r2SCAN meta-GGA gives CaNi3Si2 in C2/m a hyperbolic window width of 0.00 eV and a ⟨ε2^inter⟩ (800–2500 nm) of 39.
r2SCAN meta-GGA gives Na₂ScSe₄Tb in P2/m a valence-band separation Ev1 − Ev2 of 0.00 eV.
r2SCAN meta-GGA gives Ca₂Ge₄Pd₃Zn in P4̄m2 an unscreened plasma frequency of 5.23 eV, a root-mean-square Fermi velocity of 6.93 ×10⁵ m/s, a λ × ρ0 of 12.9 ×10⁻¹⁶ Ω m², an ωp,min of 3.90 eV, a ħω_p (max) of 5.78 eV and a figure of merit ρλ along the optimal transport axis of 10.6 ×10⁻¹⁶ Ω m².
r2SCAN meta-GGA gives La₆NPtRh₂ in R3 an enthalpy of formation of -0.84 eV/atom.
r2SCAN+rVV10 gives C13H19N3O2 in P21 a me* along b of 11 m₀ and an electron effective mass me* at 3° from a of 26 m₀.
r2SCAN+rVV10 gives C₁₃H₂₀O₃ in P1̄ a mean Bader atomic volume of carbon of 7.6 Å^3, a mean Bader atomic volume of hydrogen of 6.2 Å^3 and a mean Bader atomic volume of oxygen of 17.1 Å^3.
r2SCAN+rVV10 predicts that CsAg2TcCl8 in P-1 has a volume of 26.8 Å³ per atom.
r2SCAN+rVV10 gives HoKS₂ in R3̄m a mean Bader atomic volume of potassium of 20.5 Å^3, a mean Bader atomic volume of holmium of 15.3 Å^3 and a mean Bader atomic volume of sulfur of 32.3 Å^3.